Simulation summary

DFT (PBEsol) run on HfRhCoGa (110) (F-43m), d_slab = 6.5 Å finished: ⟨dNN⟩ = 2.548 Å, film thickness t from the outermost nuclear positions = 4.514 Å, separation of the closest pair of atoms = 2.459 Å
DFT (r2SCAN) run on Ti7Ni6 (10-11) (R-3m), d_slab = 12.3 Å finished: specific surface energy = 2.46 J/m^2
hybrid DFT (HSE06) run on Nb2WTiSi4 (Pmm2), Mo substituting for W, 1 in 4 finished: substitutional energy = -0.42 eV
r²SCAN+rVV10 run on Nb6MoCr (I4/mmm) finished: density of states N(E) averaged over approximately EF ± 0.4 eV = 1.113 states/eV per atom
LAK run on Au4AlP10 (R3m), neutral Al-on-Au antisite (4-fold site), 30-atom cell finished: density of states N(E) averaged over approximately EF ± 0.4 eV = 0.114 states/eV per atom
DFT (r2SCAN) run on BaMgGaSn2 (I-4m2), (100) surface, 9.4 Å film finished: work function φ = 3.21 eV
DFT (r2SCAN) run on BaCu (R-3m), neutral v_Ba center, 28-atom simulation cell (remark: doubtful: the average over energy may be far from the value at the Fermi level itself, and can even change the other way) finished: density of states N(E) averaged over approximately EF ± 0.4 eV = 0.751 states/eV per atom
DFT (PBEsol) run on TaMoCo3Al7 (P1), Si_Al center (next to 10 Al, 1 Mo and 1 Ta), 1 of 21 replaced finished: substitutional energy = -0.07 eV
MACE-MPA-0 (machine-learned potential) run on Sr2MgS2I2 (I4/mmm) finished: elastic stiffness coefficient c44 = 10.06 GPa, maximum phonon frequency at Γ (simulation cell) = 357.9 cm⁻¹, νH = 0.292, longitudinal sound speed in the polycrystalline material = 3.769 km s⁻¹, polycrystalline transverse sound velocity = 2.041 km s⁻¹, ΘD (elastic) = 218.5 K
DFT-LDA run on KNaO (Cmmm) (remark: doubtful: it includes the strain energy of another functional's geometry) finished: mixing energy relative to K2O and Na2O in the P42/mnm structure = 11.51 meV/atom
AM05 run on Ba2ZnO3 (C2/c), P_O center (site 3 of 4), 1 of 12 replaced finished: cell spin magnetic moment = 1 Bohr magnetons, largest atomic spin magnetic moment = 0.589 Bohr magnetons
DFT (PBEsol) run on Hf2PtSe3Te3, two-dimensional structure (remark: doubtful) finished: EA = 4.39 eV
OFR2 run on LiAgCu16 (C2/m) (remark: doubtful: it includes the strain energy of another functional's geometry) finished: enthalpy of formation = 0.02 eV per atom
DFT (r2SCAN) run on TiV2NbO8 (Cmm2), W_Nb center, 1 of 4 replaced finished: density of states N(E) averaged over approximately EF ± 0.4 eV = 0.260 states/eV per atom, degree of spin polarisation around EF = 99.32 %, cell spin magnetic moment = 13 Bohr magnetons, largest atomic spin magnetic moment = 1.501 Bohr magnetons
vdW-DF3-opt2 run on SrPdAgSi2 (100) (I-4m2), d_slab = 4.3 Å finished: density of states N(E) averaged over approximately EF ± 0.2 eV = 0.450 states/eV per atom
rev-vdW-DF2 run on WPt2Ni (100) (I4/mmm), d_slab = 9.5 Å finished: density of states N(E) averaged over approximately EF ± 0.2 eV = 0.749 states/eV per atom
hybrid DFT (HSE06) run on ordered W0.875Mo0.125 (R-3m), neutral v_W center (site 2 of 3), 32-atom simulation cell (remark: doubtful) finished: density of states N(E) averaged over approximately EF ± 0.4 eV = 0.330 states/eV per atom
DFT (PBEsol) run on Ba2MgSeO6 (Fm-3m) finished: bulk modulus B0 = 128 GPa
DFT (r2SCAN) run on MoCo3Si5 (P3m1) finished: cell parameter a = 3.772 Å, c = 9.540 Å, calculated density = 5.836 g/cm3, ⟨dNN⟩ = 2.301 Å, separation of the closest pair of atoms = 2.277 Å
vdW-DF-cx run on Ti2Pd2In, thin film exposing the (100) face, film thickness ~11 Å, plane indexed on the ordered lattice, Pt replacing the outermost Pd atoms (remark: doubtful: the cells may be in different spin or electronic states, so their differences needn't come from the stated change) finished: net spin moment = 0.09 μ_B/atom
GAM run on Sc4AgCu (P4/mmm), Au_Cu center, 1 of 4 replaced finished: density of states N(E) averaged over approximately EF ± 0.4 eV = 1.512 states/eV per atom, cell spin magnetic moment = 0.016 Bohr magnetons, largest atomic spin magnetic moment = 0.011 Bohr magnetons
HSE03 run on Ti4Pt3 (R-3), Mn_Ti center (site 2 of 3), 1 of 16 replaced finished: degree of spin polarisation around EF = -0.69 %, cell spin magnetic moment = 1.578 Bohr magnetons, largest atomic spin magnetic moment = 4.206 Bohr magnetons
DFT (PBEsol) run on Al2InGa3PAs5 (R3) finished: volume per atom = 23.1 Å³ per atom
DFT (r2SCAN) run on titanium monosulfide (TiS) (P63/mmc), F_S center, 1 of 18 replaced (remark: doubtful: the result may have an error that comes from the set-up or the analysis) finished: ⟨d⟩ from the doped site to its 6 NNs = 2.620 Å
DFT (r2SCAN) run on In2GaAs3 (P21), neutral Ga_In center (site 2 of 2), 24-atom supercell, referenced to the pure elements finished: energy of formation = -0.06 eV
HISS run on MnSbTe (P3m1) finished: calculated band gap = 0.00 eV
hybrid DFT (HSE06) run on ordered Si0.5Ge0.25Sn0.25 (Ama2), neutral v_Sn center, 32-atom supercell, referenced to the pure elements (remark: doubtful: it includes the strain energy of another functional's geometry) finished: energy of formation = 0.42 eV
DFT (r2SCAN) run on BaCuSnSb (001) (Cmcm), d_slab = 12.0 Å finished: work function φ = 3.50 eV
MACE-MPA-0 (machine-learned potential) run on LaIrSbO6 (P312) finished: Voigt–Reuss–Hill shear modulus = 43.17 GPa, aggregate Young's modulus Y (VRH) = 116.6 GPa, elastic stiffness coefficient c11 = 206.5 GPa, elastic stiffness coefficient c12 = 115.7 GPa, elastic stiffness coefficient c13 = 99.10 GPa, elastic stiffness coefficient c33 = 150.8 GPa
DFT (PBEsol) run on In3Se2S2 (Imma) (remark: doubtful: the cell and its end members may not have kept one structure) finished: mixing energy relative to In3S4 and In3Se4 in the Fd-3m structure = 5.075 meV/atom
DD-PBE0 run on SrBi2O6 (P-31m) finished: calculated max. energy gap near EF = 3.655 eV, calculated electronic gap between occupied and empty levels = 3.655 eV; vs measured: optical gap 2.0 eV (diffuse reflectance)
WC run on TiRhAs, thin film exposing the (110) face, film thickness ~8 Å, plane indexed on the ordered lattice, Bi replacing the outermost As atoms finished: work function φ = 3.92 eV